Calculated properties

* amorphous Ga-Zn oxide (Ga:Zn = 1:1), Ga atom (bonded to 4 O; 2.76 Å from the defect) at an O vacancy holding one H (charge +1; as H on metal; the missing O was bonded to 1 Ga and 3 Zn; nearest metals Ga at 1.9 Å, Zn at 2.1 Å, Zn at 2.7 Å, Ga at 2.8 Å and Zn at 3.1 Å): r2SCAN meta-GGA (remark: not checked against measurements; a learned potential made the glass; without the cell's charged background, about 0.2 eV higher per unit of positive charge; with the core hole its sign may differ) initial-state Ga 1s binding-energy shift (relative to its element's mean in the defect-free film) -0.01 eV, initial-state Ga 1s binding-energy shift (relative to the same atom without the defect) 0.06 eV
* amorphous In-Ga oxide (In:Ga = 1:5), Ga atom (bonded to 5 O; to 4 O without the defect; 2.48 Å from the defect) at interstitial H (charge -1; as a hydroxyl; nearest metals Ga at 2.5 Å, Ga at 2.6 Å, Ga at 2.8 Å, Ga at 3.0 Å and Ga at 3.2 Å): r2SCAN meta-GGA (remark: not checked against measurements; a learned potential made the glass; metals trap two of the electrons, and in HSE06 such forms are almost never as stable as charge +1; includes a lasting rearrangement of the glass; without the cell's charged background, about 0.2 eV higher per unit of positive charge; with the core hole its sign may differ) initial-state Ga 1s binding-energy shift (relative to its element's mean in the defect-free film) 0.29 eV, initial-state Ga 1s binding-energy shift (relative to the same atom without the defect) -0.14 eV
* amorphous Ga-Zn-O with Ga:Zn = 2:1, Ga atom (bonded to 4 O; 3.82 Å from the defect) at an O vacancy holding two H (charge +2; as one H on metal and a hydroxyl; the missing O was bonded to 2 Ga and 2 Zn; nearest metals Ga at 1.7 Å, Ga at 2.3 Å, Zn at 2.4 Å, Zn at 2.5 Å and Ga at 3.5 Å): r2SCAN meta-GGA (remark: not checked against measurements; a learned potential made the glass; without the cell's charged background, about 0.2 eV higher per unit of positive charge; with the core hole its sign may differ) initial-state Ga 1s binding-energy shift (relative to its element's mean in the defect-free film) 0.18 eV, initial-state Ga 1s binding-energy shift (relative to the same atom without the defect) 0.10 eV
* amorphous Ga-Zn oxide (Ga:Zn = 5:1), Ga atom (bonded to 4 O; 2.09 Å from the defect) at an O vacancy with one H 4.0 Å away (charge +1; as H on metal; the missing O was bonded to 3 Ga; the metals nearest to the vacant site are Ga at 1.7 Å, Ga at 2.1 Å, Ga at 2.4 Å, Ga at 3.0 Å and Ga at 3.4 Å): r2SCAN meta-GGA (remark: not checked against measurements; a learned potential made the glass; includes a lasting rearrangement of the glass; without the cell's charged background, about 0.2 eV higher per unit of positive charge; with the core hole its sign may differ) initial-state Ga 1s binding-energy shift (relative to its element's mean in the defect-free film) 0.71 eV, initial-state Ga 1s binding-energy shift (relative to the same atom without the defect) 0.89 eV
* amorphous Ga2O3, Ga atom (bonded to 4 O; 3.98 Å from the defect) at interstitial H (charge -1; as H on metal; nearest metals Ga at 1.6 Å, Ga at 2.0 Å, Ga at 3.1 Å, Ga at 3.6 Å and Ga at 3.6 Å): r2SCAN meta-GGA (remark: not checked against measurements; a learned potential made the glass; usually not the lowest form at this charge; without the cell's charged background, about 0.2 eV higher per unit of positive charge; with the core hole its sign may differ) initial-state Ga 1s binding-energy shift (relative to its element's mean in the defect-free film) -0.22 eV, initial-state Ga 1s binding-energy shift (relative to the same atom without the defect) 0.05 eV
* amorphous indium gallium zinc oxide with an atomic ratio of In:Ga:Zn = 3:1:2, Ga atom (with a share of the trapped electrons; neighbours O at 1.92, 1.94 and 2.05 Å; nearest metal In at 2.87 Å; 2.45 Å from the defect) at interstitial H (charge -1; as a hydroxyl; nearest metals Ga at 2.4 Å, Ga at 2.5 Å, In at 2.6 Å, In at 2.7 Å and Zn at 3.2 Å): r2SCAN meta-GGA (remark: not checked against measurements; a learned potential made the glass; it may ionize in a larger cell; metals trap two of the electrons, and in HSE06 such forms are almost never as stable as charge +1; without the cell's charged background, about 0.2 eV higher per unit of positive charge; with the core hole its sign may differ) initial-state Ga 1s binding-energy shift (relative to its element's mean in the defect-free film) 0.44 eV, initial-state Ga 1s binding-energy shift (relative to the same atom without the defect) 0.03 eV
* amorphous In-Ga oxide (In:Ga = 1:2), Ga atom (bonded to 6 O; to 5 O without the defect; 2.91 Å from the defect) at interstitial H (charge -1; as a hydroxyl; nearest metals In at 2.5 Å, In at 2.5 Å, In at 2.5 Å, Ga at 2.9 Å and Ga at 3.1 Å): r2SCAN meta-GGA (remark: not checked against measurements; a learned potential made the glass; metals trap two of the electrons, and in HSE06 such forms are almost never as stable as charge +1; includes a lasting rearrangement of the glass; without the cell's charged background, about 0.2 eV higher per unit of positive charge; with the core hole its sign may differ) initial-state Ga 1s binding-energy shift (relative to its element's mean in the defect-free film) -0.08 eV, initial-state Ga 1s binding-energy shift (relative to the same atom without the defect) 0.13 eV
* amorphous In-Ga-Zn oxide (In:Ga:Zn = 1:1:2), Ga atom (bonded to 4 O; 2.86 Å from the defect) at interstitial H (charge +1; as a hydroxyl; nearest metals Zn at 2.4 Å, Zn at 2.6 Å, Zn at 2.8 Å, Ga at 2.9 Å and In at 3.0 Å): r2SCAN meta-GGA (remark: not checked against measurements; a learned potential made the glass; includes a lasting rearrangement of the glass; without the cell's charged background, about 0.2 eV higher per unit of positive charge; with the core hole its sign may differ) initial-state Ga 1s binding-energy shift (relative to its element's mean in the defect-free film) -0.22 eV, initial-state Ga 1s binding-energy shift (relative to the same atom without the defect) -0.03 eV
* amorphous indium gallium zinc oxide with an atomic ratio of In:Ga:Zn = 3:2:1, Ga atom (with a share of the trapped electrons; neighbours O at 1.88, 1.91 and 1.98 Å; nearest metal In at 2.63 Å; 1.59 Å from the defect) at an O vacancy holding one H (charge -1; as H on metal; the missing O was bonded to 2 In, 1 Ga and 1 Zn; nearest metals Ga at 1.6 Å, In at 2.1 Å, In at 2.2 Å, Zn at 2.9 Å and Zn at 3.0 Å): r2SCAN meta-GGA (remark: not checked against measurements; a learned potential made the glass; it may ionize in a larger cell; metals trap two of the electrons, and in HSE06 such forms are almost never as stable as charge +1; without the cell's charged background, about 0.2 eV higher per unit of positive charge; with the core hole its sign may differ) initial-state Ga 1s binding-energy shift (relative to its element's mean in the defect-free film) -0.10 eV, initial-state Ga 1s binding-energy shift (relative to the same atom without the defect) -0.14 eV
* amorphous indium gallium zinc oxide with an atomic ratio of In:Ga:Zn = 2:1:3, Ga atom (bonded to 4 O; 2.75 Å from the defect) at an O vacancy holding two H (charge 0; as two H on metals; the missing O was bonded to 3 In and 1 Zn; nearest metals In at 2.0 Å, In at 2.1 Å, Zn at 2.5 Å, In at 2.6 Å and Zn at 3.2 Å): r2SCAN meta-GGA (remark: not checked against measurements; a learned potential made the glass; with the core hole its sign may differ) initial-state Ga 1s binding-energy shift (relative to its element's mean in the defect-free film) -0.06 eV, initial-state Ga 1s binding-energy shift (relative to the same atom without the defect) 0.05 eV
* amorphous indium gallium zinc oxide with an atomic ratio of In:Ga:Zn = 5:1:3, Ga atom (neighbours O at 1.84, 1.89, 1.93 and 2.20 Å; H at 1.63 Å; nearest metal Zn at 2.89 Å; 1.63 Å from the defect) at an O vacancy holding two H (charge 0; as two H on metals; the missing O was bonded to 2 In, 1 Ga and 1 Zn; nearest metals Zn at 2.1 Å, Ga at 2.1 Å, In at 2.2 Å, In at 2.3 Å and In at 3.4 Å): r2SCAN meta-GGA (remark: not checked against measurements; a learned potential made the glass; with the core hole its sign may differ) initial-state Ga 1s binding-energy shift (relative to its element's mean in the defect-free film) -0.11 eV, initial-state Ga 1s binding-energy shift (relative to the same atom without the defect) -0.03 eV
* amorphous indium gallium zinc oxide with an atomic ratio of In:Ga:Zn = 3:1:1, Ga atom (bonded to 4 O; 2.70 Å from the defect) at interstitial H (charge -1; as a hydroxyl; nearest metals Zn at 2.5 Å, Ga at 2.7 Å, In at 2.7 Å, Zn at 2.7 Å and In at 2.9 Å): r2SCAN meta-GGA (remark: not checked against measurements; a learned potential made the glass; it may ionize in a larger cell; metals trap two of the electrons, and in HSE06 such forms are almost never as stable as charge +1; without the cell's charged background, about 0.2 eV higher per unit of positive charge; with the core hole its sign may differ) initial-state Ga 1s binding-energy shift (relative to its element's mean in the defect-free film) 0.01 eV, initial-state Ga 1s binding-energy shift (relative to the same atom without the defect) 0.18 eV
* amorphous Ga-Zn-O with Ga:Zn = 1:2, Ga atom (with a share of the trapped electrons; neighbours O at 1.88, 1.88 and 1.96 Å; nearest metal Zn at 2.37 Å; 1.71 Å from the defect) at an O vacancy (charge 0; the missing O was bonded to 1 Ga and 3 Zn; nearest metals Zn at 1.4 Å, Ga at 1.7 Å, Zn at 2.5 Å, Zn at 2.7 Å and Zn at 2.8 Å): r2SCAN meta-GGA (remark: not checked against measurements; a learned potential made the glass; with the core hole its sign may differ) initial-state Ga 1s binding-energy shift (relative to its element's mean in the defect-free film) -0.10 eV, initial-state Ga 1s binding-energy shift (relative to the same atom without the defect) 0.09 eV
* amorphous In-Ga-Zn oxide (In:Ga:Zn = 2:3:1), Ga atom (bonded to 4 O and 1 H; to 4 O without the defect; 2.04 Å from the defect) at interstitial H (charge -1; as H on metal; nearest metals Zn at 1.7 Å, Ga at 2.0 Å, In at 2.2 Å, In at 2.3 Å and Zn at 2.9 Å): r2SCAN meta-GGA (remark: not checked against measurements; a learned potential made the glass; usually not the lowest form at this charge; without the cell's charged background, about 0.2 eV higher per unit of positive charge; with the core hole its sign may differ) initial-state Ga 1s binding-energy shift (relative to its element's mean in the defect-free film) -0.01 eV, initial-state Ga 1s binding-energy shift (relative to the same atom without the defect) 0.08 eV
* amorphous indium gallium zinc oxide with an atomic ratio of In:Ga:Zn = 1:3:2, Ga atom (bonded to 5 O; 3.35 Å from the defect) at an O vacancy holding two H (charge +2; as one H on metal and a hydroxyl; the missing O was bonded to 1 Ga and 3 Zn; nearest metals Zn at 1.8 Å, Zn at 1.9 Å, Ga at 2.2 Å, Zn at 2.9 Å and Ga at 3.3 Å): r2SCAN meta-GGA (remark: not checked against measurements; a learned potential made the glass; without the cell's charged background, about 0.2 eV higher per unit of positive charge; with the core hole its sign may differ) initial-state Ga 1s binding-energy shift (relative to its element's mean in the defect-free film) 0.03 eV, initial-state Ga 1s binding-energy shift (relative to the same atom without the defect) 0.17 eV
* amorphous In-Ga-Zn oxide (In:Ga:Zn = 1:2:1), Ga atom (bonded to 4 O; 3.46 Å from the defect) at an O vacancy holding one H (charge +1; as H on metal; the missing O was bonded to 1 In and 2 Ga; nearest metals Ga at 1.9 Å, In at 2.1 Å, Ga at 2.4 Å, Zn at 2.8 Å and In at 3.6 Å): r2SCAN meta-GGA (remark: not checked against measurements; a learned potential made the glass; without the cell's charged background, about 0.2 eV higher per unit of positive charge; with the core hole its sign may differ) initial-state Ga 1s binding-energy shift (relative to its element's mean in the defect-free film) 0.23 eV, initial-state Ga 1s binding-energy shift (relative to the same atom without the defect) 0.23 eV
* amorphous In-Ga-O with In:Ga = 2:1, Ga atom (bonded to 4 O; 2.93 Å from the defect) at an O vacancy holding two H (charge 0; as two H on metals; the missing O was bonded to 4 In; nearest metals In at 2.2 Å, In at 2.2 Å, In at 2.3 Å, In at 2.4 Å and Ga at 3.7 Å): r2SCAN meta-GGA (remark: not checked against measurements; a learned potential made the glass; with the core hole its sign may differ) initial-state Ga 1s binding-energy shift (relative to its element's mean in the defect-free film) 0.23 eV, initial-state Ga 1s binding-energy shift (relative to the same atom without the defect) 0.01 eV
* amorphous In-Ga-Zn oxide (In:Ga:Zn = 1:4:1), Ga atom (bonded to 4 O; 3.85 Å from the defect) at interstitial H (charge +1; as a hydroxyl; nearest metals Ga at 2.3 Å, Zn at 2.3 Å, Ga at 2.4 Å, Ga at 2.5 Å and In at 2.8 Å): r2SCAN meta-GGA (remark: not checked against measurements; a learned potential made the glass; without the cell's charged background, about 0.2 eV higher per unit of positive charge; with the core hole its sign may differ) initial-state Ga 1s binding-energy shift (relative to its element's mean in the defect-free film) -0.10 eV, initial-state Ga 1s binding-energy shift (relative to the same atom without the defect) 0.11 eV
* amorphous In-Ga-Zn oxide (In:Ga:Zn = 1:3:6), Ga atom (with a share of the trapped electrons; neighbours O at 1.84, 1.85 and 1.86 Å; nearest metal Ga at 2.43 Å; 1.61 Å from the defect) at an O vacancy (charge 0; the missing O was bonded to 2 Ga and 1 Zn; nearest metals Ga at 1.5 Å, Ga at 1.6 Å, Zn at 2.4 Å, Ga at 3.3 Å and Zn at 3.5 Å): r2SCAN meta-GGA (remark: not checked against measurements; a learned potential made the glass; with the core hole its sign may differ) initial-state Ga 1s binding-energy shift (relative to its element's mean in the defect-free film) -0.20 eV, initial-state Ga 1s binding-energy shift (relative to the same atom without the defect) 0.26 eV
* amorphous indium gallium zinc oxide with an atomic ratio of In:Ga:Zn = 2:1:2, Ga atom (bonded to 4 O; 3.58 Å from the defect) at interstitial H (charge -1; as a hydroxyl; nearest metals Zn at 2.6 Å, Zn at 2.7 Å, In at 2.7 Å, Ga at 3.0 Å and Zn at 3.2 Å): r2SCAN meta-GGA (remark: not checked against measurements; a learned potential made the glass; it may ionize in a larger cell; metals trap two of the electrons, and in HSE06 such forms are almost never as stable as charge +1; includes a lasting rearrangement of the glass; without the cell's charged background, about 0.2 eV higher per unit of positive charge; with the core hole its sign may differ) initial-state Ga 1s binding-energy shift (relative to its element's mean in the defect-free film) 0.01 eV, initial-state Ga 1s binding-energy shift (relative to the same atom without the defect) 0.03 eV
* amorphous indium gallium zinc oxide with an atomic ratio of In:Ga:Zn = 4:1:1, Ga atom (with a share of the trapped electrons; neighbours O at 1.86, 1.91 and 1.92 Å; nearest metal Zn at 2.41 Å; 1.97 Å from the defect) at an O vacancy (charge 0; the missing O was bonded to 2 In, 1 Ga and 1 Zn; nearest metals Zn at 1.7 Å, Ga at 2.0 Å, In at 2.4 Å, In at 2.6 Å and Ga at 3.2 Å): r2SCAN meta-GGA (remark: not checked against measurements; a learned potential made the glass; with the core hole its sign may differ) initial-state Ga 1s binding-energy shift (relative to its element's mean in the defect-free film) -0.31 eV, initial-state Ga 1s binding-energy shift (relative to the same atom without the defect) -0.24 eV
* amorphous indium gallium zinc oxide with an atomic ratio of In:Ga:Zn = 2:1:1, Ga atom (bonded to 5 O; 3.04 Å from the defect) at an O vacancy holding two H (charge 0; as two H on metals; the missing O was bonded to 3 In; nearest metals In at 1.9 Å, In at 2.1 Å, In at 2.3 Å, In at 3.1 Å and Ga at 3.4 Å): r2SCAN meta-GGA (remark: not checked against measurements; a learned potential made the glass; with the core hole its sign may differ) initial-state Ga 1s binding-energy shift (relative to its element's mean in the defect-free film) 0.19 eV, initial-state Ga 1s binding-energy shift (relative to the same atom without the defect) 0.00 eV
* InGaZnO4 (amorphous, low density, 4.75 g/cm³), Ga atom (bonded to 4 O; 2.35 Å from the defect) at two interstitial H from a split H2 (charge 0; as one H on metal and a hydroxyl; the metals nearest to either H are Zn at 1.9 Å, In at 1.9 Å, Ga at 2.4 Å, In at 2.5 Å and Zn at 3.2 Å): r2SCAN meta-GGA (remark: not checked against measurements; a learned potential made the glass; with the core hole its sign may differ) initial-state Ga 1s binding-energy shift (relative to its element's mean in the defect-free film) 0.66 eV, initial-state Ga 1s binding-energy shift (relative to the same atom without the defect) 0.84 eV
* amorphous Ga-Zn oxide (Ga:Zn = 1:5), Ga atom (bonded to 4 O; 3.04 Å from the defect) at an O vacancy holding one H (charge +1; as H on metal; the missing O was bonded to 1 Ga and 3 Zn; nearest metals Zn at 1.7 Å, Zn at 2.1 Å, Zn at 2.2 Å, Ga at 3.0 Å and Zn at 3.4 Å): r2SCAN meta-GGA (remark: not checked against measurements; a learned potential made the glass; without the cell's charged background, about 0.2 eV higher per unit of positive charge; with the core hole its sign may differ) initial-state Ga 1s binding-energy shift (relative to its element's mean in the defect-free film) 0.21 eV, initial-state Ga 1s binding-energy shift (relative to the same atom without the defect) 0.17 eV